Simulation summary

BeTl2GeTe4 (space group Fmm2) | r2SCAN | energy relative to the I-42m ordering with 100% unlike pairs 19.79 meV atom⁻¹